{"compound": "SiH2OC(CH3)(CHC(CH3)(O))/Mo(111)", "method": "rev-vdW-DF2", "remark": "some starts fell apart, so it may be short-lived", "shortest bond from adsorbate C to surface Mo [Å]": 2.28, "shortest bond from adsorbate O to surface Mo [Å]": 2.14, "shortest bond from adsorbate Si to surface Mo [Å]": 2.49, "shortest bond from adsorbate H to surface Mo [Å]": 1.92, "longest C-C bond length within the adsorbate [Å]": 1.51, "C-O bond length within the adsorbate [Å]": 1.41}